formula & symmetry & system & theory & remark & result \\
\hline
Si2Ta & No. 180 & interstitial tin diffusion & DFT-r2SCAN & not checked against measurements & migration barrier Em (∥ [001]) 2.37 eV; upper-bound activation energy for migration in three dimensions 2.73 eV; highest saddle-point energy along the Sn diffusion path relative to bulk Sn 8.00 eV \\
IrO2 & No. 136 & interstitial gold diffusion & optB86b-vdW on r2SCAN geometries & not checked against measurements; a structure wasn't relaxed in its final electronic state & migration barrier Em (∥ [001]) 0.05 eV; Em (3D) 1.97 eV; highest saddle-point energy along the Au diffusion path relative to bulk Au 7.02 eV \\
NTa & No. 189 & interstitial chromium diffusion & optB86b-vdW on r2SCAN geometries & not checked against measurements; a lower path may be missing & migration barrier Em (∥ [001]) 1.16 eV; Em (3D) 1.38 eV \\
diffusion of the interstitial N along the coincidence interface of Al-terminated θ-CuAl2(001) with Ta-terminated WC-type TaN(0001) & - & 3:15 supercell match, relative rotation 15°, with the strain (0.1% and -3.7%) applied to TaN & DFT-PBEsol & the same calculation in r2SCAN missed its lab check; an idealized interface; some host atoms leave their sites in the lowest form & [010] migration barrier 1.76 eV; [-100] migration barrier 1.76 eV; lowest-direction migration energy relative to bulk 0.21 eV; migration barrier in the easiest direction minus the bulk's, plus the segregation energy -0.26 eV \\
diffusion of the pair of substitutional Mn and a vacancy on Al sites along the (211) twin boundary in θ-CuAl2 & - & - & RPBE & not checked against measurements; may depend on the cell's width; a lower path may exist & [01-1] migration barrier 0.74 eV; in-plane diffusion barrier normal to [01-1] 0.74 eV; lowest-direction migration energy relative to bulk -0.02 eV; migration barrier in the easiest direction minus the bulk's, plus the segregation energy -0.58 eV \\
rutile GeO2 & No. 136 & interstitial sulfur diffusion, path: the lowest for long-range travel along one line, charge 0 & DFT-PBEsol & not checked against measurements & migration barrier 0.68 eV \\
IrAl & Pm-3m & K migration by the vacancy mechanism, on Ir's site, paired with a vacancy of Ir & PBEsol on r2SCAN geometries & not checked against measurements; an upper bound; activation energies built on it missed their lab check & Em (3D) 4.60 eV; highest transition-state energy among the impurity hops, referenced to the ground-state impurity–vacancy complex 1.01 eV \\
zinc blende CSi & - & interstitial cobalt diffusion, path: the lowest for long-range travel, charge +1 & DFT-r2SCAN & not checked against measurements & migration barrier 2.22 eV; pressure derivative of the migration barrier, dE_m/dP 3.8 Å³; strain derivative of the migration barrier for biaxial strain in the (001) plane (tensile positive), minimum over orientations -102 meV/%; highest slope of migration energy vs. tensile biaxial strain in the (001) plane among hop orientations -39 meV/%; smallest signed change in migration barrier per unit tensile strain over all orientations, uniaxial stress along [110] -125 meV/%; (∂Em/∂ε)_max over orientations, uniaxial stress along [110], tension positive 45 meV/% \\
RuSi & No. 221 & antimony diffusion via vacancies, Si-site substitutional–vacancy pair, vacancy also on the Si site & DFT-r2SCAN & not checked against measurements; activation energies built on it missed their lab check & Em (3D) 2.83 eV; highest transition-state energy among the impurity hops, referenced to the ground-state impurity–vacancy complex 2.83 eV \\
CTa2 & No. 164 & interstitial iridium diffusion & PBEsol on r2SCAN geometries & not checked against measurements & migration barrier within the (001) plane 3.57 eV; upper-bound activation energy for migration in three dimensions 3.94 eV; highest saddle-point energy along the Ir diffusion path relative to bulk Ir 8.72 eV \\
NiSi2 & Fm-3m & Fe migration by the vacancy mechanism, on Ni's site, paired with a vacancy of Ni & PBEsol on r2SCAN geometries & not checked against measurements; activation energies built on it missed their lab check & Em (3D) 4.48 eV; highest transition-state energy among the impurity hops, referenced to the ground-state impurity–vacancy complex 4.48 eV \\
NV2 & No. 162 & tantalum diffusion via vacancies, V-site substitutional–vacancy pair, vacancy also on the V site & DFT-r2SCAN & not checked against measurements; activation energies built on it missed their lab check & migration barrier within the (001) plane 2.78 eV; upper-bound activation energy for migration in three dimensions 2.94 eV; highest transition-state energy among the impurity hops, referenced to the ground-state impurity–vacancy complex 2.70 eV \\
cubic O3Y2 & No. 206 & interstitial zinc diffusion, path: the lowest for long-range travel, charge +2 & DFT-HSE06 & not checked against measurements & migration barrier 0.85 eV; pressure derivative of the migration barrier, dE_m/dP -3.2 Å³; strain derivative of the migration barrier for biaxial strain in the (001) plane (tensile positive), minimum over orientations -9 meV/%; highest slope of migration energy vs. tensile biaxial strain in the (001) plane among hop orientations 61 meV/%; smallest signed change in migration barrier per unit tensile strain over all orientations, uniaxial stress along [110] -38 meV/%; (∂Em/∂ε)_max over orientations, uniaxial stress along [110], tension positive 78 meV/% \\
Ir & No. 225 & bismuth diffusion via vacancies, Ir-site substitutional–vacancy pair, vacancy also on the Ir site & RPBE on r2SCAN geometries & not checked against measurements & Em (3D) 2.52 eV; highest transition-state energy among the impurity hops, referenced to the ground-state impurity–vacancy complex 0.55 eV; Eb(solute–vacancy), with Eb > 0 for attraction 0.84 eV \\
Ru2Al3 & I4/mmm & Ta migration by the vacancy mechanism, starting from Ta on Ru's site and a vacancy of Ru, whose lowest pair has Ta moved to Al's site & optB86b-vdW on r2SCAN geometries & not checked against measurements; an upper bound; activation energies built on it missed their lab check & migration barrier within the (001) plane 3.21 eV; upper-bound activation energy for migration in three dimensions 8.66 eV; highest transition-state energy among the impurity hops, referenced to the ground-state impurity–vacancy complex 2.06 eV \\
bcc W & - & diffusion of the Pd_W-Va_W complex, path: the lowest for long-range travel & DFT-PBEsol & - & migration barrier 1.70 eV \\
CNb & No. 225 & zirconium diffusion via vacancies, Nb-site substitutional–vacancy pair, vacancy also on the Nb site & DFT-r2SCAN & not checked against measurements; activation energies built on it missed their lab check & Em (3D) 4.96 eV; highest transition-state energy among the impurity hops, referenced to the ground-state impurity–vacancy complex 4.96 eV \\
B2Ta & No. 191 & vanadium diffusion via vacancies, Ta-site substitutional–vacancy pair, vacancy also on the Ta site & PBEsol on r2SCAN geometries & not checked against measurements; activation energies built on it missed their lab check & migration barrier within the (001) plane 5.93 eV; upper-bound activation energy for migration in three dimensions 8.60 eV; highest transition-state energy among the impurity hops, referenced to the ground-state impurity–vacancy complex 4.42 eV \\
N6Ta5 & No. 193 & interstitial silicon diffusion & DFT-r2SCAN & not checked against measurements; the ideal crystal is unstable in this method; a lower path may be missing; may be a little too low, as the path may rely on the cell's periodic images & migration barrier within the (001) plane 3.12 eV; upper-bound activation energy for migration in three dimensions 8.34 eV; highest saddle-point energy along the Si diffusion path relative to bulk Si 6.20 eV \\
cubic AsB & No. 216 & interstitial phosphorus diffusion, path: the lowest for long-range travel, charge +1 & DFT-HSE06 & not checked against measurements & migration barrier 1.29 eV \\
Si2Ti & No. 63 & interstitial tin diffusion, setting with a shortest and b longest & PBEsol on r2SCAN geometries & not checked against measurements & migration barrier Em (∥ [001]) 2.24 eV; migration barrier within the (010) plane 2.30 eV; Em (3D) 3.20 eV; highest saddle-point energy along the Sn diffusion path relative to bulk Sn 8.11 eV \\
diffusion of the interstitial C along the coincidence interface of C54 TiSi2(001) with Ti-terminated TiN(111) & - & matched at 7:19 surface cells, rotated by 4.2°, TiN strained by -3.1% and -3.6%, with a the shortest axis and c the longest & DFT-r2SCAN & this method missed its lab check; an idealized interface; the host has moments that may be an artifact; not relaxed in its magnetic state; the interface was relaxed in a higher electronic state & [110] migration barrier 1.73 eV; in-plane diffusion barrier normal to [110] 1.73 eV; lowest-direction migration energy relative to bulk 0.75 eV; migration barrier in the easiest direction minus the bulk's, plus the segregation energy -1.71 eV \\
OsAl & Pm-3m & Rh migration by the vacancy mechanism, on Al's site, paired with a vacancy of Al & DFT-r2SCAN & not checked against measurements; a lower, disordered structure isn't counted; an upper bound; activation energies built on it missed their lab check & Em (3D) 4.67 eV; highest transition-state energy among the impurity hops, referenced to the ground-state impurity–vacancy complex 2.12 eV \\
NV & No. 187 & gold diffusion via vacancies, V-site substitutional–vacancy pair, vacancy also on the V site & PBEsol on r2SCAN geometries & not checked against measurements; a structure wasn't relaxed in its final electronic state; activation energies built on it missed their lab check & migration barrier within the (001) plane 3.28 eV; upper-bound activation energy for migration in three dimensions 3.28 eV; highest transition-state energy among the impurity hops, referenced to the ground-state impurity–vacancy complex 2.60 eV \\
Si2W & No. 139 & interstitial cadmium diffusion & DFT-r2SCAN & not checked against measurements; a lower, disordered structure isn't counted & migration barrier within the (001) plane 1.19 eV; upper-bound activation energy for migration in three dimensions 3.47 eV \\